Simulation summary

When the (In_{Ga}–O_{i}) defect complex in monoclinic gallium sesquioxide (charge -1, spin 1/2, on the Ga site with 6 O at a mean 2.00 Å, about C1 symmetry, nucleus: Ga with 6 O at 1.92 to 2.13 Å, 2.68 Å from the atom with the most spin) is calculated with PBEsol on HSE06 geometries (remark: this charge is never the stable one; the isotropic part lacks core polarization), the ⁶⁹Ga isotropic hyperfine coupling is -18.7 MHz and the b(⁶⁹Ga) (axial hf term, A∥ = a + 2b) is -0.36 MHz. When Fe on Ga's site next to P on N's site in wurtzite GaN (space group P63mc) (charge 0, spin 5/2, about C3v symmetry, nucleus: Ga with 4 N at 1.96 to 1.97 Å, 5.54 Å from the atom with the most spin) is calculated with r2SCAN on HSE06 geometries (remark: the isotropic part lacks core polarization; in a test radical the isotropic part was over 25% off the all-electron value), the ⁶⁹Ga isotropic hyperfine coupling is -2.89 MHz and the b(⁶⁹Ga) (axial hf term, A∥ = a + 2b) is 0.14 MHz.